{"formula": "F4K3Tl", "sg": "R3m", "xc": "r²SCAN with spin-orbit coupling", "VBM spin splitting (r2SCAN) [meV]": 3, "αR (VBM, r2SCAN) [eV Å]": 0.15, "proportion of spin along one axis at the top of the valence band (r2SCAN meta-GGA) [%]": 50, "overall single-axis fraction of the VBM spin texture (r2SCAN) [%]": 50, "spin splitting at the bottom of the conduction band with the r2SCAN meta-GGA [meV]": 71}
{"formula": "NbO6Rb2Sb", "sg": "P21/m", "xc": "DFT-r2SCAN", "magnetic moment per atom [μ_B/atom]": 0.0}